First-principles data

crystal  case  theory  remark  electron affinity [eV]
InSe  2D sheet, two monolayers stacked with a 180° twist, selenium over hollow sites  HSE06  -  4.30
PtSe2  2D sheet, bilayer, 0° twist, Se atop Pt  HSE06  -  4.42
InTe  2D sheet, 2L, θ = 0°, Te-over-hollow registry  PBEsol+D3  doubtful  3.96
WSeTe  2D sheet, bilayer, 0° twist, Se atop W  HSE06@PBE  doubtful  2.88
MoTe2  2D sheet, bilayer, 180° twist, Te on top of Te  LDA  -  4.03
MoS2  2D sheet, bilayer, 180° twist, S on top of S  LDA  -  4.42
BiSbSe3  2D sheet, bilayer, 0° twist, Se atop Sb  HSE06+D3(BJ)  doubtful  4.80
SnZnTe2  2D sheet, bilayer, 0° twist, Te atop Zn  PBEsol+D3(BJ)  doubtful  5.37